{"formula": "Hf5N4", "sg": "No. 166", "case": "Ta-on-Hf substitution (site 1 of 3), sublattice concentration 1/20", "xc": "rev-vdW-DF2", "remark": "doubtful: the average over energy may be far from the value at the Fermi level itself, and can even change the other way", "density of states within about 0.4 eV of the Fermi level [states/eV per atom]": 0.417}
{"formula": "ZrTi2AgN", "sg": "No. 123", "case": "neutral Ti-on-Ag antisite, supercell size: 30 atoms", "xc": "HSEsol", "density of states within about 0.4 eV of the Fermi level [states/eV per atom]": 0.490}
{"formula": "UNi4Al", "sg": "No. 216", "case": "neutral U-on-Ni antisite, supercell size: 24 atoms", "xc": "r2SCAN meta-GGA", "density of states within about 0.4 eV of the Fermi level [states/eV per atom]": 1.190}
{"formula": "Pb2AsI", "sg": "No. 160", "case": "Sn-on-As substitution, sublattice concentration 1/7", "xc": "MGGAC", "density of states within about 0.4 eV of the Fermi level [states/eV per atom]": 0.111}
{"formula": "Pd9Al2Bi", "sg": "No. 123", "case": "Ni-on-Pd substitution (site 1 of 4), sublattice concentration 1/36", "xc": "DFT (PBEsol)", "density of states within about 0.4 eV of the Fermi level [states/eV per atom]": 0.582}
{"formula": "hexagonal Sb2Te", "case": "P-on-Sb substitution (site 2 of 3), sublattice concentration 1/24", "xc": "HSE06 hybrid DFT", "density of states within about 0.4 eV of the Fermi level [states/eV per atom]": 0.100}
{"formula": "FeMnCo2Ni8", "sg": "No. 162", "xc": "DFT (PBEsol)", "density of states within about 0.4 eV of the Fermi level [states/eV per atom]": 1.223, "spin polarisation near the Fermi level [%]": -36.36, "shear modulus (Hill average) [GPa]": 102.2, "Young's modulus (Hill average) [GPa]": 264.6, "elastic constant C11 [GPa]": 353.3, "elastic constant C12 [GPa]": 157.3}
{"formula": "VMnNi14", "sg": "P4/mmm", "case": "neutral Mn-on-Ni antisite (site 2 of 5), 32-atom cell", "xc": "N12", "density of states within about 0.4 eV of the Fermi level [states/eV per atom]": 1.434, "spin polarisation near the Fermi level [%]": -14.15, "net spin moment of the cell [μB]": 16.18, "largest spin moment on one atom [μB]": 3.247}